First-principles data

crystal & space group & case & functional & d_max from O to its first coordination shell [Å] & relative volume variation [%] \\
\hline
IrMoO5 & Amm2 & at 8 GPa & r2SCAN meta-GGA & 2.050 & -3.416 \\